Computed values

Calculations on intermetallic ScNiPdIn (space group F-43m, #216) with MACE-MPA-0 (machine-learned potential) yield a softest optical mode frequency at q = 0 (negative if unstable) of 95.33 cm^-1.
Experiment gives KNbO3 (Amm2) an electronic permittivity of 4.69, a refractive index of 2.23 and a size of the birefringence of 0.1478 (single crystal). With r2SCAN, we obtain for rhombohedral potassium niobate (space group R3m, #160) a softest optical mode frequency at q = 0 (negative if unstable) of 185.2 cm^-1, a ⟨ε∞⟩ of 4.875, a zero-frequency electronic refractive index (directional average) of 2.208 and a birefringence (ne − no) of -0.098.
Calculations on MgTa2S6 (magnesium tantalum sulfide) (space group C2/m, #12) with r2SCAN yield a softest optical mode frequency at q = 0 (negative if unstable) of 36.34 cm^-1, a ⟨ε∞⟩ of 5.982 and a zero-frequency electronic refractive index (directional average) of 2.446.
Calculations on intermetallic Ti4RuAg (space group P4/mmm, #123) with PBEsol yield a softest optical mode frequency at q = 0 (negative if unstable) of 91.32 cm^-1, an ab-plane electron-phonon resistivity at 300 K of 14.26 μΩ·cm, an e-ph resistivity at 300 K (I ∥ c) of 32.62 μΩ·cm, an electron-phonon interaction constant lambda of 0.194 and an electron mean free path (EMFP) at 300 K of 10.31 nm.
Calculations on intermetallic ScPt2Zn3 (space group P6/mmm, #191) (+0.5% biaxial strain parallel to (0001)) with HSE06 yield a softest optical mode frequency at q = 0 (negative if unstable) of 43.25 cm^-1.
With PET-MAD-S 1.6 (machine-learned potential), we obtain for Zn3Be2S4Se (space group I-4m2, #119) a softest optical mode frequency at q = 0 (negative if unstable) of 75.76 cm^-1, a Tr(κL)/3 at 300 K of 24.94 W/(m·K), a lattice thermal conductivity perpendicular to the c axis at 300 K of 28.97 W/(m·K) and an average κL at 300 K (isotopically pure) of 27.16 W/(m·K).
With HSE06, we obtain for intermetallic SrPtZn2Ga (space group Imm2, #44) a softest optical mode frequency at q = 0 (negative if unstable) of 71.90 cm^-1.
Calculations on intermetallic TaVIr2 (space group I-4m2, #119) (at the lattice parameters of TaCoIr2) with r2SCAN yield a softest optical mode frequency at q = 0 (negative if unstable) of 129.7 cm^-1.